First-principles data

| Compound | Symmetry | System | Method | Result |
|---|---|---|---|---|
| O₉P₂Ti₂ | P2₁/c | uniaxial [010] strain of -1.6% | hybrid DFT (HSE06) | unit cell dimension a 5.171 Å; unit-cell edge length b 10.96 Å; cell length c 14.57 Å; density 2.528 g cm⁻³; average nearest-neighbor distance 1.581 Å; shortest Ti–neighbor distance in the first coordination shell 1.699 Å |
| N₂Sc₃Sn | P6₃/mmc | pressure: 6 GPa | DFT (r2SCAN) | unit cell dimension a 3.222 Å; cell length c 19.34 Å; density 5.378 g cm⁻³; average nearest-neighbor distance 2.334 Å; average of the 12 shortest interatomic distances from the Sn site 3.125 Å |